Simulation summary

crystal; symmetry; case; theory; result; experiment
Ag2In; -; (001) film, about 12 Å thick ({0001} on the underlying hexagonal axes), with Ga for the outermost In; BEEF-vdW; density of states within about 0.2 eV of the Fermi level 0.262 states/eV per atom; -
Sr2CuO2Br; R-3m, No. 166; (11-20) slab, slab thickness = 4.0 Å; DFT (PBEsol); ionization energy 3.3 eV; -
Ca2MnI6; P-31m; -; rVV10; lowest optical phonon at the zone centre (negative if imaginary) 33.99 cm⁻¹; -
TiNi5Cu2; I4/mmm, No. 139; (100) slab, slab thickness = 7.2 Å; DFT-LDA; work function 4.5 eV; -
IrRh3; Pm-3m, No. 221; (111) slab, slab thickness = 10.9 Å; r2SCAN meta-GGA; "mean distance to the nearest neighbour 2.656 Å; distance between the film's outermost nuclei 8.714 Å; shortest distance between two atoms 2.644 Å"; -
Hf2TaGe6; C222, No. 21; (001) slab, slab thickness = 6.9 Å; r2SCAN meta-GGA; surface energy 1.7 J/m2; -
BaCaCuN; Cmcm, No. 63; -; r2SCAN meta-GGA; "density 4.515 g/cm³; mean distance to the nearest neighbour 2.535 Å; lattice constant a 3.857 Å; lattice constant b 20.51 Å; lattice constant c 4.742 Å; mean distance from Ba to its 2 nearest neighbours 2.744 Å"; -
zinc telluride (ZnTe); R-3m, No. 166; -; HSE06+D3; "lattice constant a 4.302 Å; lattice constant c 21.20 Å; density 5.660 g/cm³; mean distance to the nearest neighbour 2.648 Å; mean spacing of the layers 7.066 Å"; ZnTe (zincblende, F-43m): density = 5.64 g/cm³